DFT results

* ScBiO3 [C2/m]: r²SCAN magnitude of the Sc quadrupole coupling constant 12.7 MHz, maximum scandium nuclear quadrupole resonance (NQR) frequency 2.61 MHz
* CrRb2BrCl3 [Aea2]: r2SCAN+U+rVV10 magnitude of the Br quadrupole coupling constant 108 MHz, maximum bromine nuclear quadrupole resonance (NQR) frequency 54.1 MHz
* NpInCuSe3 [Cmcm]: r2SCAN+rVV10 magnitude of the In quadrupole coupling constant 30.1 MHz, maximum indium nuclear quadrupole resonance (NQR) frequency 4.88 MHz
* BiRuSc4 [C2/c]: r²SCAN magnitude of the Bi quadrupole coupling constant 299 MHz, maximum bismuth nuclear quadrupole resonance (NQR) frequency 49.6 MHz